Relaxed structures from a DFT study of Fe on Ga's site next to interstitial N in GaN (P63mc)

They can include metastable forms, forms that only their symmetry keeps from distorting, and reference structures, such as a clean host or a free molecule. Many lattices were held, and may come from another functional. Learned potentials proposed many of the starting structures, and made any amorphous part.

A supercell with the defect (1 Fe, 35 Ga and 37 N atoms, net moment 4 μB), relaxed in r2SCAN:
73
Lattice="-7.9599 2.7574 5.1846 7.9599 -2.7574 5.1846 4.7759 8.2721 5.1846" pbc="T T T"
N -0.012 1.875 1.959
Ga -1.59 0.929 2.596
Ga 1.567 1.087 2.725
N -1.578 0.92 4.545
N 4.783 0.929 4.535
N -0.005 3.691 4.547
N 6.387 -1.843 4.555
N 1.593 0.972 4.648
N -3.187 3.669 4.554
N 3.195 3.687 4.558
Ga 4.797 -0.91 5.159
Ga -3.19 1.824 5.182
Ga 6.37 1.846 5.186
Ga -0.025 1.865 5.216
Ga 3.215 1.858 5.209
Ga -1.599 4.599 5.189
Ga 1.594 4.593 5.194
Ga 4.786 4.619 5.191
Ga 3.193 7.352 5.185
N 6.864 7.068 6.551
N 4.813 -0.897 7.099
N -3.143 1.831 7.136
N 3.21 1.848 7.147
N 6.355 1.859 7.137
N -4.788 4.586 7.15
N -1.598 4.598 7.141
N 1.591 4.585 7.147
N 4.766 4.619 7.149
N 7.983 4.566 7.136
N -0.014 7.313 7.094
N 3.146 7.358 7.142
N -0.01 1.853 7.151
N 6.181 7.464 7.614
Ga 0.059 9.159 7.647
Ga 1.597 0.953 7.719
Ga -1.586 0.916 7.793
Ga 4.785 0.919 7.787
Ga 7.944 0.958 7.778
Ga -3.186 3.661 7.77
Ga -0.009 3.683 7.791
Ga 3.182 3.67 7.792
Ga 6.371 3.699 7.769
Ga 9.556 3.67 7.788
Ga -4.771 6.434 7.793
Ga -1.594 6.43 7.785
Ga 1.56 6.425 7.777
Fe 7.951 6.443 7.791
Ga 4.618 6.383 7.908
N 0.11 9.128 9.554
N 1.591 0.941 9.673
N 0 3.677 9.742
N 3.18 3.658 9.742
N 6.358 3.674 9.718
N 9.567 3.667 9.734
N -1.592 6.445 9.737
N 1.588 6.42 9.728
N -3.202 9.186 9.672
N 4.733 6.413 9.831
N 7.975 6.429 9.77
Ga -1.522 10.07 9.94
Ga 7.962 4.577 10.339
Ga 0.011 1.833 10.371
Ga 3.173 1.814 10.377
Ga 1.594 4.591 10.379
Ga 4.769 4.563 10.392
Ga 0.004 7.363 10.368
Ga 3.148 7.365 10.396
Ga 6.369 7.354 10.356
N 1.602 4.588 12.331
N 4.774 4.571 12.33
N 3.17 7.36 12.331
N 6.374 7.351 12.332
Ga 4.751 6.418 12.902

A supercell with the defect (1 Fe, 35 Ga and 37 N atoms, net moment 4 μB), relaxed in HSE06:
73
Lattice="-7.9599 2.7574 5.1846 7.9599 -2.7574 5.1846 4.7759 8.2721 5.1846" pbc="T T T"
N -0.01 1.873 1.96
Ga -1.59 0.928 2.595
Ga 1.568 1.091 2.727
N -1.577 0.918 4.544
N 4.782 0.929 4.536
N -0.006 3.69 4.548
N 6.384 -1.843 4.554
N 1.593 0.972 4.648
N -3.187 3.671 4.553
N 3.195 3.689 4.559
Ga 4.792 -0.91 5.161
Ga -3.186 1.825 5.179
Ga 6.369 1.846 5.185
Ga -0.024 1.864 5.216
Ga 3.215 1.86 5.209
Ga -1.599 4.6 5.188
Ga 1.593 4.593 5.192
Ga 4.786 4.621 5.191
Ga 3.192 7.351 5.182
N 6.85 7.072 6.558
N 4.813 -0.898 7.102
N -3.135 1.837 7.129
N 3.21 1.849 7.147
N 6.356 1.856 7.137
N -1.596 4.6 7.141
N 1.592 4.584 7.146
N 7.982 4.555 7.13
N -0.012 7.314 7.097
N 3.147 7.356 7.142
N -0.007 1.853 7.151
N -4.787 4.587 7.152
N 4.767 4.62 7.152
N 6.17 7.469 7.604
Ga 1.599 0.954 7.72
Ga 0.06 9.159 7.652
Ga -1.584 0.918 7.79
Ga 4.785 0.919 7.785
Ga 7.945 0.955 7.777
Ga -3.183 3.663 7.769
Ga -0.008 3.683 7.79
Ga 3.181 3.67 7.792
Ga 6.372 3.695 7.768
Ga 9.555 3.668 7.785
Ga -4.769 6.435 7.792
Ga -1.593 6.431 7.784
Ga 1.56 6.424 7.776
Fe 7.956 6.439 7.781
Ga 4.613 6.38 7.913
N 0.108 9.129 9.559
N 1.592 0.939 9.675
N -0.001 3.676 9.741
N 3.18 3.659 9.743
N 6.358 3.675 9.72
N 9.564 3.668 9.734
N -1.594 6.444 9.737
N 1.589 6.418 9.727
N -3.2 9.187 9.673
N 4.734 6.414 9.832
N 7.967 6.434 9.779
Ga -1.519 10.07 9.938
Ga 7.96 4.58 10.341
Ga 0.009 1.832 10.369
Ga 3.174 1.815 10.377
Ga 1.593 4.59 10.378
Ga 4.769 4.564 10.393
Ga 0.005 7.359 10.364
Ga 3.149 7.364 10.396
Ga 6.368 7.357 10.364
N 1.602 4.585 12.331
N 4.775 4.572 12.33
N 3.171 7.359 12.331
N 6.374 7.353 12.338
Ga 4.751 6.418 12.902

A supercell with the defect (1 Fe, 35 Ga and 37 N atoms, net moment 4 μB), relaxed in PBEsol:
73
Lattice="-7.9599 2.7574 5.1846 7.9599 -2.7574 5.1846 4.7759 8.2721 5.1846" pbc="T T T"
N -0.012 1.873 1.959
Ga -1.591 0.93 2.596
Ga 1.567 1.081 2.723
N -1.581 0.921 4.546
N 4.782 0.93 4.535
N -0.006 3.691 4.547
N 6.387 -1.843 4.554
N 1.592 0.971 4.646
N -3.188 3.669 4.553
N 3.194 3.688 4.558
Ga 4.797 -0.91 5.157
Ga -3.193 1.824 5.184
Ga 6.369 1.847 5.186
Ga -0.026 1.864 5.216
Ga 3.214 1.858 5.209
Ga -1.6 4.599 5.189
Ga 1.593 4.592 5.194
Ga 4.785 4.619 5.19
Ga 3.193 7.352 5.185
N 6.885 7.056 6.554
N 4.812 -0.896 7.097
N -3.15 1.829 7.14
N 3.208 1.849 7.146
N 6.354 1.86 7.137
N -4.789 4.587 7.148
N -1.6 4.598 7.141
N 1.59 4.585 7.147
N 4.765 4.62 7.148
N 7.981 4.574 7.14
N -0.013 7.314 7.093
N 3.147 7.358 7.142
N -0.012 1.853 7.151
N 6.198 7.453 7.618
Ga 0.059 9.16 7.647
Ga 1.596 0.951 7.72
Ga -1.588 0.916 7.793
Ga 4.784 0.92 7.785
Ga 7.944 0.957 7.779
Ga -3.189 3.662 7.77
Ga -0.01 3.683 7.791
Ga 3.181 3.672 7.792
Ga 6.369 3.702 7.77
Ga 9.555 3.672 7.788
Ga -4.773 6.434 7.792
Ga -1.594 6.431 7.784
Ga 1.56 6.426 7.777
Fe 7.959 6.438 7.797
Ga 4.623 6.385 7.906
N 0.11 9.128 9.553
N 1.591 0.941 9.675
N -0.001 3.678 9.741
N 3.179 3.66 9.742
N 6.358 3.675 9.718
N 9.567 3.666 9.734
N -1.592 6.446 9.736
N 1.587 6.422 9.729
N -3.202 9.187 9.674
N 4.734 6.415 9.829
N 7.977 6.429 9.763
Ga -1.52 10.07 9.95
Ga 7.962 4.576 10.336
Ga 0.01 1.833 10.371
Ga 3.173 1.814 10.376
Ga 1.593 4.592 10.379
Ga 4.768 4.564 10.392
Ga 0.003 7.366 10.369
Ga 3.149 7.365 10.396
Ga 6.371 7.353 10.353
N 1.6 4.589 12.331
N 4.773 4.572 12.33
N 3.17 7.36 12.331
N 6.374 7.351 12.329
Ga 4.753 6.419 12.903

A supercell with the defect (1 Fe, 35 Ga and 37 N atoms, net moment 4 μB), relaxed in RPBE:
73
Lattice="-7.9599 2.7574 5.1846 7.9599 -2.7574 5.1846 4.7759 8.2721 5.1846" pbc="T T T"
N -0.012 1.874 1.958
Ga -1.59 0.929 2.597
Ga 1.568 1.088 2.723
N -1.579 0.921 4.545
N 4.783 0.931 4.533
N -0.006 3.691 4.547
N 6.388 -1.844 4.555
N 1.593 0.972 4.649
N -3.187 3.668 4.555
N 3.195 3.687 4.558
Ga 4.798 -0.908 5.156
Ga -3.193 1.823 5.185
Ga 6.369 1.847 5.186
Ga -0.027 1.865 5.217
Ga 3.217 1.858 5.209
Ga -1.6 4.599 5.19
Ga 1.594 4.591 5.194
Ga 4.785 4.62 5.191
Ga 3.193 7.352 5.186
N 6.879 7.059 6.55
N 4.815 -0.895 7.096
N -3.147 1.829 7.139
N 3.21 1.848 7.147
N 6.354 1.861 7.137
N -4.787 4.586 7.148
N -1.599 4.598 7.141
N 1.591 4.584 7.147
N 4.765 4.62 7.147
N 7.982 4.57 7.14
N -0.015 7.311 7.091
N 3.145 7.359 7.142
N -0.012 1.854 7.152
N 6.19 7.458 7.618
Ga 0.061 9.159 7.64
Ga 1.596 0.954 7.717
Ga -1.587 0.915 7.794
Ga 4.785 0.919 7.788
Ga 7.943 0.959 7.778
Ga -3.188 3.661 7.769
Ga -0.01 3.684 7.792
Ga 3.181 3.671 7.793
Ga 6.37 3.702 7.768
Ga 9.556 3.67 7.789
Ga -4.771 6.433 7.793
Ga -1.594 6.431 7.787
Ga 1.559 6.425 7.778
Fe 7.957 6.439 7.802
Ga 4.617 6.382 7.907
N 0.113 9.127 9.548
N 1.59 0.943 9.675
N -0.001 3.678 9.742
N 3.179 3.659 9.743
N 6.357 3.674 9.717
N 9.568 3.666 9.734
N -1.592 6.446 9.738
N 1.586 6.421 9.729
N -3.204 9.186 9.673
N 4.733 6.414 9.832
N 7.977 6.429 9.771
Ga -1.522 10.071 9.936
Ga 7.962 4.574 10.335
Ga 0.01 1.834 10.372
Ga 3.173 1.813 10.377
Ga 1.593 4.591 10.379
Ga 4.768 4.562 10.392
Ga 0.003 7.367 10.371
Ga 3.147 7.366 10.395
Ga 6.37 7.354 10.353
N 1.601 4.588 12.331
N 4.774 4.57 12.331
N 3.17 7.36 12.331
N 6.374 7.352 12.331
Ga 4.751 6.418 12.9
